{"compound": "cubic double perovskite Sr₂CrNbO₆", "system": "no spin", "method": "r2SCAN", "volume per atom [Å³ per atom]": 12.0}